First-principles data

Task: estimate the r²SCAN+rVV10 result for TcAs₂ [No. 229].
Answer: E_f -0.18 eV per atom

Q: What does HSE give for Sr₃SiO [No. 176] (NSP calculation)?
A: The E_f is -1.31 eV per atom.

Task: estimate the r²SCAN result for Ni₂Ti₄C₃ [No. 164].
Answer: E_f -0.64 eV per atom

Q: What does r²SCAN give for Ga₄Zr₇C₅ [No. 164]?
A: The E_f is -0.79 eV per atom.

Task: estimate the r²SCAN result for Sc₂Ag₂Ba₃O₅Te₂ [No. 139].
Answer: E_f -2.55 eV per atom

Task: estimate the r²SCAN+rVV10 result for Sc₂PdTe₂ [No. 164].
Answer: E_f -0.85 eV per atom

Task: estimate the r²SCAN result for Y₄Pb₃F₁₈ [No. 217].
Answer: E_f -3.72 eV per atom

Task: estimate the r²SCAN result for eta-Ni₃Ti [No. 194].
Answer: E_f -0.47 eV per atom
Measurements on it find a formation enthalpy of -140.16 kJ/mol (298 K).

Q: What does r²SCAN give for Sc₂ON [No. 141]?
A: The E_f is -2.76 eV per atom.

Q: What does r²SCAN+rVV10 give for Rh5Bi8 [P2/m]?
A: The E_f is -0.19 eV per atom.

Q: What does HSE give for Ag₂₄As₇O₃₂P [No. 146]?
A: The E_f is -0.73 eV per atom.

Task: estimate the HSE result for barium orthogermanate (Ba₂GeO₄) [No. 33].
Answer: E_f -2.55 eV per atom

Task: estimate the r²SCAN+rVV10 result for Y₄ON₃ [No. 166].
Answer: E_f -2.38 eV per atom

Q: What does r²SCAN+rVV10 give for CdPb₄Se₅ [No. 166]?
A: The E_f is -0.66 eV per atom.

Task: estimate the HSE result for Ti₈Ga₈O₂₇S [No. 1].
Answer: E_f -2.52 eV per atom

Q: What does r²SCAN give for ZnNi₁₅La₄₇C [No. 8]?
A: The E_f is -0.15 eV per atom.

Task: estimate the r²SCAN result for Ni₄La₂CsAs₄O₂ [No. 139].
Answer: E_f -1.43 eV per atom

Task: estimate the r²SCAN result for PtScY₂C [No. 63].
Answer: E_f -0.79 eV per atom

Task: estimate the HSE result for TiNdO₃Cl [No. 12].
Answer: E_f -3.21 eV per atom

Task: estimate the r²SCAN result for Ba₂PbSi₂O₁₀S [No. 62].
Answer: E_f -2.69 eV per atom

Q: What does r²SCAN give for KSn2I4Br [P21/c]?
A: The E_f is -0.87 eV per atom.

Task: estimate the r²SCAN result for CaRaSiO₄ [No. 62].
Answer: E_f -3.21 eV per atom

Task: estimate the r²SCAN+rVV10 result for MgLi₂SiTe₃Se [No. 8].
Answer: E_f -0.81 eV per atom

Task: estimate the r²SCAN result for Hg2CdZnSeS3 [Cm].
Answer: E_f -0.54 eV per atom